{"compound": "Mo3Al", "space_group": "Pm-3n", "system": "vacancy-assisted zinc migration, substituting for Mo, as a complex with a vacant Mo site", "method": "DFT-r2SCAN", "Bader charge of Zn (in the lowest state) [e]": -0.22, "magnetic moment of Zn (in the lowest state) [μB]": 0, "relaxation volume (in the lowest state) [Å³]": -3.9, "shortest Zn-Al distance (in the lowest state) [Å]": 2.63, "shortest Zn-Mo distance (in the lowest state) [Å]": 2.74}
{"compound": "molybdenum phosphide", "space_group": "P-6m2", "system": "zinc hopping between interstitial positions", "method": "DFT-r2SCAN", "Bader charge of Zn (in the lowest state) [e]": -0.01, "magnetic moment of Zn (in the lowest state) [μB]": 0, "relaxation volume (in the lowest state) [Å³]": 14.9, "shortest Zn-P distance (in the lowest state) [Å]": 2.13, "shortest Zn-Mo distance (in the lowest state) [Å]": 2.53}